Computed values

r²SCAN run on Co2MnGa (#123) finished: CIE 1976 lightness = 74, a* (CIELAB colour) = 4, b* = -6, colour coordinate C* (CIELAB) = 7
r²SCAN run on FeAuAl2 (#123) finished: CIE 1976 lightness = 78, a* (CIELAB colour) = 5, b* = 2, colour coordinate C* (CIELAB) = 5
r²SCAN run on PtSbP (P213) finished: energy offset between the first and second valence bands = 0.66 eV
r²SCAN run on Nb5Ni (#65) finished: density of states at the Fermi level = 0.80 per eV per atom